* Ag2ZnSiS4 (Pmn21, No. 31): DFT-HSE06 formation energy -0.61 eV/atom
* Li9AgCd2 (P-3m1): DFT-PBEsol formation energy -0.15 eV/atom
* CuMgInTe3 (C2221), (101) surface: r²SCAN+rVV10 ionization potential 5.12 eV
* CdAsP (Pna21, No. 33): DFT-HSE06 computed band gap 1.83 eV